crystal; symmetry; case; theory; result
NaCrSe2; P-3m1; Se_{i}⁰ center, 36-atom supercell, elemental reference states; PET-OMat-S (machine-learned potential); defect formation enthalpy ΔH_f 1.7 eV
Al2SnBr6; R3; -; HSE06+D3; theoretical band-gap energy 3.1 eV